Simulation summary

the gas-phase dissociative ionization e⁻ + SnMe3(CH2tBu) → SnMe2(CH2tBu) + CH3⁺ + 2 e⁻ by r2SCAN-D4//ωB97X-D3(BJ) (remark: not checked against measurements) -> thermochemical threshold E$_{th}$(0 K) 12.81 eV
gas-phase dissociative ionization e⁻ + GaH2(OEt) → GaH2 + OEt⁺ (rearranged) + 2 e⁻ by PBE0-D3(BJ)//ωB97X-D3(BJ) (remark: not checked against measurements) -> thermochemical threshold E$_{th}$(0 K) 10.19 eV